DFT results

monoclinic Al₄SbSiTe₃ in C2/m, monoclinic, element: Te / r2SCAN+D4 / Te vacancy formation energy E_vac at the surface: 3.49 eV